First-principles data

crystal	space group	system	functional	remark	surface energy γ [J/m^2]
Ti3MnPd4	P4/mmm	(110) surface, 6.5 Å film	r²SCAN	doubtful	1.66